DFT results

| crystal | space group | case | functional | result |
|---|---|---|---|---|
| PtS | P42/mmc | - | r2SCAN+rVV10 | net magnetization 0.0 μB per atom |
| Cr3VO6 | R3, #146 | - | r2SCAN+U | calculated smallest direct gap 1.34 eV |
| λ-Ta2O5 | Pbam | temperature: 1200 | PET-MAD corrected by r2SCAN | average linear CTE (300–1200 K, MD with a DFT-corrected MLIP) 5.9 ×10⁻⁶ K⁻¹; thermal expansion anisotropy (max − min over the cell axes) from 300 K to 1200 K in MD with a DFT-corrected potential 4.8 ×10⁻⁶ K⁻¹; abs(mean αL) over 300–1200 K 5.9 ×10⁻⁶ K⁻¹ |
| TbFeSi2 | Cmcm | - | DFT-PBE | density 6.81 g/cc; E_compound − E_competing phases 44 meV per atom; Fermi-level density of states 0.65 per eV per atom |
| Cs2MnTe2 | Ibam | - | r2SCAN+rVV10 | bulk elastic modulus 18 GPa |
| NaLaVO4 | I4mm, #107 | - | r2SCAN+U | calculated smallest direct gap 1.34 eV |
| D019 Ti3In | P6_3/mmc, #194 | - | DFT-r2SCAN | bulk elastic modulus 116 GPa |
| LaTaSiO6 | C2/c, #15 | - | DFT-PBE | net magnetization 0.0 μB per atom |
| Cr2AsO6 | C2/m | - | DFT-r2SCAN | density 5.36 g/cc; atomization energy per atom 4.92 eV/atom |
| Ru7B6P | P-6, #174 | - | DFT-r2SCAN | volume 11 Å3/atom |
| Na2WCl6 | P2_1/c, #14 | - | r2SCAN+U | volume 25 Å3/atom |
| Sc4NiPt6Ga6 | Im-3m | - | DFT-r2SCAN | calculated energy gap 0.0 eV |